formula  space group  system  theory  remark  result
wurtzite ZnO  P63mc  Cu on Zn's site next to interstitial H, net spin 1 μB at charge +1 and 0 μB at charge 0  HISS  such values missed their lab check  spectral width of the emission at T = 0 K (h⁺ capture, initial q = 0) 0.45 eV
molybdenum (110) (clean starting surface, added hydrogen coverage 28.6 nm⁻²)  -  recoil ejection of MoH2 from the surface, Mo at z_top − 1.59 Å (z_top = highest atom), MoH2 kicked as one unit along the outward normal, bonded to the surface via 6 Mo-Mo and 5 Mo-H, A = 0.84 nm², T = 0 K  r2SCAN meta-GGA  this method missed its lab check on differences between elements' cohesive energies  energy cost of removing a neutral MoH2 group with both fragment and surface held rigid 7.22 eV
AlGaSb2  P-4m2, No. 115  point defect In(Ga), ordered phase of the alloy  DD-RSH-CAM  -  only stable charge state q 0.00 e
AuAl2  Fm-3m  W on Al's site  RPBE on r2SCAN geometries  not checked against measurements  defect formation energy of dissolved W, chemical potentials fixed by bulk W and bulk Al 3.24 eV
C-substituted BAs (F-43m, 1.56% C occupancy on the As site, 5.7×10²⁰ cm⁻³)  -  non-SOC calculation, ordered array of neutral impurities, host at its undoped r2SCAN lattice constants  HSE06 on r2SCAN geometries  not checked against measurements  hole–dopant scattering potential (rms matrix element × cell volume) for states 0.57 Å⁻¹ apart and 0.35 eV from the band edge 15 eV Å³
gas-phase ion-pair formation e⁻ + TiH(vinyl)3 → TiH(vinyl)2⁺ + C2H3⁻ + e⁻  -  -  B2GP-PLYP-D3(BJ)//ωB97X-D3(BJ)  not checked against measurements  0 K thermochemical threshold energy 9.04 eV
polar orthorhombic hafnium oxide  Pca2_1, No. 29  Si(Hf)-H(i) complex, charge 0, spin 1/2, about C1 symmetry, nucleus: O with 1 Si at 1.64 Å and 2 Hf at 2.19 to 2.21 Å, 1.64 Å from the atom with the most spin  PBEsol on HSE06 geometries  this charge is never the stable one; the electron may be partly the host's own; the sign means little, as η is near 1  ¹⁷O quadrupole coupling constant -2.75 MHz
wurtzite aluminum nitride  P6_3mc, No. 186  Ga(Al)-V(N) complex, charge 0, spin 1/2, about C1 symmetry, nucleus: N with 4 Al at 1.87 to 1.89 Å, 4.44 Å from the atom with the most spin  r2SCAN on HSE06 geometries  in a test radical the isotropic part was over 25% off the all-electron value  ¹⁴N isotropic hyperfine coupling constant 18.9 MHz; dipolar hyperfine coupling T of ¹⁴N (A∥ = A_iso + 2T) 1.90 MHz
amorphous mixed oxide of indium, gallium and zinc in the atomic proportions 1:1:2  -  O atom (neighbours In at 2.09 Å (which has 5 O), In at 2.11 Å (6 O), In at 2.18 Å (5 O)), defect-free, quenched sample 7, rearranged to a lower-energy structure, broadened by 1 eV, energy axis aligned to the experimental ZnO peak  LAK with a full core hole on r2SCAN geometries  such values missed their lab check; a learned potential made the glass  X-ray absorption onset E_onset at the O K edge (0.25 Mb criterion) 530.93 eV; normalized first moment of the O K-edge XAS spectrum over 528–548 eV 538.20 eV; energy of the 1st of 4 peaks in the oxygen K-edge X-ray absorption spectrum 532.4 eV; O K-edge photoabsorption peak location (no. 2 of 4) 536.2 eV; O K-edge XANES peak position (peak 3 of 4) 539.7 eV; O K-edge XANES peak energy (peak 4 of 4) 541.4 eV
amorphous mixed oxide of indium, gallium and zinc in the atomic proportions 1:3:6  -  Zn atom (neighbours O at 1.98, 2.02 and 2.03 Å; H at 1.69 Å; nearest metal Zn at 2.86 Å; 1.69 Å from the defect) at an O vacancy holding one H (charge -1; as H on metal; the missing O was bonded to 1 Ga and 3 Zn; nearest metals Zn at 1.5 Å, Ga at 1.7 Å, Zn at 2.0 Å, Zn at 2.3 Å and Ga at 3.5 Å)  LAK on r2SCAN geometries  such values missed their lab check; a learned potential made the glass; metals trap two of the electrons, and in HSE06 such forms are almost never as stable as charge +1  ⁶⁷Zn NMR quadrupolar coupling parameter C_Q 27.7 MHz; asymmetry parameter of the nuclear quadrupole interaction 0.31
one H2O molecule on free-standing monolayer h-BN with a triangular 16-atom hole (ten B and six N) whose 12 rim atoms are replaced by O  -  the relaxed defect's two sides differ, and one is called the upper, in its well within the opening  r2SCAN+rVV10  -  height of its centre of mass above the sheet's mid-plane 1.34 Å; in-plane radial distance r of the center of mass from the defect center 2.15 angstrom; angle between the line from the molecule's O to the mean of its H and the normal that points away from the sheet 169 degrees; sum of the net atomic Bader charges in the molecule -0.02 e; minimum distance between H of the molecule and O of the sheet 2.10 angstrom; longest of the molecule's O-H bond lengths 0.967 angstrom
amorphous indium-zinc oxide (1:5 In:Zn)  -  Zn atom (bonded to 4 O; 3.15 Å from the defect) at interstitial H (charge -1; as H on metal; nearest metals Zn at 1.6 Å, In at 1.9 Å, Zn at 2.2 Å, Zn at 3.1 Å and In at 3.2 Å)  r2SCAN meta-GGA  not checked against measurements; a learned potential made the glass; usually not the lowest form at this charge; includes a lasting rearrangement of the glass; without the cell's charged background, about 0.2 eV higher per unit of positive charge; with the core hole its sign may differ  initial-state chemical shift of the Zn 1s binding energy from its mean in the defect-free film 0.22 eV; initial-state Zn 1s core-level binding energy shift relative to the same atom in the defect-free structure 0.26 eV
Ge  P63/mmc  hexagonal-diamond structure, in tension along [10-10], other stresses relaxed  r2SCAN meta-GGA  this method missed its lab check  theoretical tensile strength, taken at the first true-stress peak 14.6 GPa; σ_ideal/E 0.104
gaseous CrO2(OtBu)  -  name: (tert-butoxo)dioxochromium  ωB97M-V//ωB97X-D3(BJ)  not checked against measurements  first adiabatic ionization energy 9.63 eV
parallel bilayer of H-WTe2 on SnS2 in AbC BcB stacking  -  stacking written from the bottom layer up, anion sites capitalized, lattice mismatch fully accommodated by strain  rev-vdW-DF2  not checked against measurements; rough, as the gap is nearly or fully closed; sensitive to the choice of valence shells  energy relative to AbC AbA stacking -10.86 meV per unit cell; interlayer gap Δz between the interfacial atomic planes 3.131 angstrom
Si(100)-(2×1), with one OH and one H on each dimer, and every OH on the same side of the row  -  N atom (in a molecule with no bond to the surface; bonded to 2 C; accepting an H bond from O) of intact adsorbed imidazole, coverage 0.85 per nm²  r2SCAN+rVV10  the surface is metastable, as it has a lower form  shortest N-C bond distance 1.32 angstrom; largest bonded N–C distance 1.38 angstrom; H···A distance as acceptor A in O–H···A 1.68 angstrom; height along the surface normal, measured from the adsorbate-free slab's topmost heavy atom 1.5 angstrom
amorphous InGaZnO4 cooled from the melt at 3 K/ps  -  O atom (bonded to 1 In, 1 Ga and 1 Zn; 3.14 Å from the defect) at an O vacancy (charge +2; the missing O was bonded to 3 Ga; nearest metals Ga at 1.6 Å, Ga at 2.1 Å, Ga at 2.7 Å, Ga at 2.7 Å and In at 3.2 Å)  HSE06 on r2SCAN geometries  such values missed their lab check; a learned potential made the glass; includes a lasting rearrangement of the glass  ¹⁷O quadrupolar coupling constant C_Q 5.67 MHz
polar o-HfO2 co-doped on the cation sublattice with Sc (12.5%) and Mo (6.25%)  -  σ = 0, one Hf26Sc4Mo2O64 SQS supercell, coherent polarization reversal with polar/spacer layer exchange  DFT-LDA  not checked against measurements; another path to the same state is lower  energy barrier to polarisation reversal, ΔE_b 100.8 meV per formula unit
cubic Sc2O3  Ia-3  interstitial Ta  r2SCAN meta-GGA  -  Ta–O nearest-neighbour bond length for charge +5 1.96 angstrom; Ta–O nearest-neighbour bond length for charge +4 2.00 angstrom; Ta–O nearest-neighbour bond length for charge +3 2.05 angstrom; Ta–O nearest-neighbour bond length for charge +2 2.13 angstrom; Ta–O nearest-neighbour bond length for charge +1 2.15 angstrom; Ta–O nearest-neighbour bond length for charge 0 2.19 angstrom
amorphous mixed oxide of indium, gallium and zinc in the atomic proportions 1:3:2  -  Ga atom (bonded to 4 O at 1.83 to 1.85 Å) (the lower in coupling of 2 such), quenched sample no. 8, free of defects  HSE06 on r2SCAN geometries  such values missed their lab check; a learned potential made the glass  quadrupole interaction constant C_Q of the ⁷¹Ga nucleus 11.7 MHz
short-circuited W(110)/wurtzite Al0.67Sc0.33N(0001)/W(110) capacitor  -  8 cation planes thick, ordered alloy with zigzag chains of the rarer cation, bcc W strained to fit the film, abrupt single-domain model, with 1/3 N removed for each outermost cation at its top interface, polarized away from the top interface, at the interface that the polarization points away from  r2SCAN+rVV10  not checked against measurements  number of contacts from film Al to electrode W, normalized by interface area 19.3 per nm²; shortest Al(film)–W(electrode) distance 2.63 angstrom; mean contact distance between the film's aluminum and the electrode's tungsten atoms 2.89 angstrom
In_Ti substitutional defect in amorphous Ru50Ti50  -  site-averaged  r2SCAN meta-GGA  not checked against measurements; a learned potential made the glass; only 1 site gave a value; sites were chosen for an easy hop of the host's atom  solute–vacancy binding energy for an adjacent Ti vacancy (positive = attraction) 0.04 eV; migration barrier into a neighboring Ti vacancy 1.16 eV
amorphous mixed oxide of indium, gallium and zinc in the atomic proportions 5:1:3  -  O atom (neighbours Zn at 1.93 Å (which has 4 O), In at 2.15 Å (6 O), In at 2.17 Å (5 O), In at 2.22 Å (5 O)), melt-quench model no. 2, without defects, 1 eV smearing, energy calibration from the experimental ZnO peak position  r2SCAN with a full core hole  not checked against measurements; a learned potential made the glass  σ_peak (O K-edge absorption, 1st of 4 peaks) 0.80 Mb; O K-edge XAS peak cross-section (peak 2 of 4) 0.80 Mb; oxygen K-edge X-ray absorption cross section at peak 3 of 4 0.83 Mb; maximum cross-section of the 4th of 4 peaks in the O K-edge absorption spectrum 0.92 Mb
the aqueous cleavage of the Si-Ge bond of SiH(GeH3)2-GeH3 (a cluster model of SiGe) by F⁻ with NH4⁺  -  3 further explicit waters, etchant at 1 mol/L, its parts already together, associative path  ωB97M-V/SMD//B3LYP-D4  this method missed its lab check; no saddle was found, so a constrained structure stands in for it  Gibbs energy at 25 °C of the second transition state, where the silicon–germanium bond breaks, referenced to infinitely separated reactants 84.1 kJ mol⁻¹
O transfer from adsorbed MoOI2 to the Mo/Si-terminated tetragonal MoSi2(110) surface to give MoI2* and O*  -  -  r2SCAN+rVV10//rev-vdW-DF2  the same calculation in rev-vdW-DF2 missed its lab check  activation energy from the adsorbed reactant 1.08 eV
CoSi2 (cobalt disilicide)  Fm-3m, No. 225  substrate-free layer, 1.13 nm thick, parallel to the (110) plane, thickness: 6 atomic layers, adsorbate: H (ordered, top side only), coverage: 5 atoms/nm²  PBEsol on rescaled r2SCAN geometries  not checked against measurements  E_ads per H atom (vs. ½ H2, negative = exothermic, ZPE excluded) -0.38 eV
Mn at the coincidence interface of Rh(111) with N-terminated wurtzite AlN(000-1)  -  one solute atom per 0.75 nm², matched at 4:3 surface cells, rotated by 30°, AlN strained by -0.1% and -0.1%  r2SCAN meta-GGA  this method missed its lab check; an idealized interface, with no sites tried inside the AlN; includes a transfer of charge that parted faces wouldn't have  Rice-Wang strengthening energy per solute atom (positive = strengthening, negative = embrittling), solute remaining on the AlN surface -1.11 eV; change in work of separation per unit area, solute on the AlN fracture surface -0.24 J m-2
SiMe3(NMe2) adsorbed on bare tetragonal SrTiO3(001), SrO-ended  -  undissociated, 0.83 molecules/nm²  RPBE-D3//r2SCAN+rVV10  not checked against measurements; the real surface's reconstruction is left out  binding energy to the surface (negative if bound) -1.08 eV
amorphous gallium-zinc oxide (5:1 Ga:Zn)  -  O atom (bonded to 3 Ga; to 4 Ga without the defect; 2.25 Å from the defect) at an O vacancy (charge +2; the missing O was bonded to 3 Ga; nearest metals Ga at 2.0 Å, Ga at 2.1 Å, Ga at 2.7 Å, Ga at 2.7 Å and Zn at 3.2 Å)  HSE06 on r2SCAN geometries  such values missed their lab check; a learned potential made the glass  ¹⁷O quadrupolar coupling constant C_Q 5.32 MHz
amorphous mixed oxide of indium, gallium and zinc in the atomic proportions 2:3:1  -  O atom (bonded to 3 In and 1 Ga; 2.96 Å from the defect) at an O vacancy (charge 0; the missing O was bonded to 2 In and 2 Ga; nearest metals Ga at 1.6 Å, In at 1.8 Å, In at 2.5 Å, Ga at 2.8 Å and Zn at 2.9 Å)  r2SCAN meta-GGA  not checked against measurements; a learned potential made the glass; with the core hole its sign may differ  initial-state chemical shift of the O 1s binding energy from its mean in the defect-free film 0.39 eV; initial-state O 1s core-level binding energy shift relative to the same atom in the defect-free structure 0.11 eV
reaction Al(CH3)2Cl* → Al(CH3)2* + Cl* on Al-terminated RuAl(100) precovered with 1.9 dmbd per nm²  -  1.61 nm² cell, dmbd: 2,3-dimethylbutadiene  RPBE//rev-vdW-DF2  the barrier may be too high, as the path starts above the reactants' lowest state; the saddle has no imaginary mode on a rigid slab  activation energy from the adsorbed reactant 0.20 eV; E_TS − E(gas-phase reactant) 0.16 eV
wet-etch step in which H3PO4 in water breaks the Si-O bond of the SiO2 cluster model Si(OSiH3)F2-OSiH3  -  microsolvated by 2 extra waters, 1 mol/L etchant, associative route  PBE0-D3(BJ)/SMD//B3LYP-D4  this method missed its lab check; in ωB97M-V/SMD it lies below a neighboring minimum, so is no barrier from that side  Gibbs free energy of the first transition state (Si-O bond formation) relative to the separated reactants at 25 °C 28.5 kJ mol⁻¹; Gibbs free energy of the second transition state (H transfer) relative to the separated reactants at 25 °C 49.5 kJ mol⁻¹